Calculated properties

formula, symmetry, experimental value, functional, result
Na2SnS3, Cc, "Na2SnS3 (α (low-temperature), monoclinic, C2/c): density 3.39 g/cm³ (experimental density)", DFT-PBEsol, density ρ 2.98 g/cm3
tetragonal U2TcN2, #139, -, DFT (r2SCAN), density ρ 13.51 g/cm3; decomposition energy (negative if stable) 42 meV per atom; cohesive energy 6.52 eV/atom; electronic density of states at the Fermi level N(EF) 0.93 per eV per atom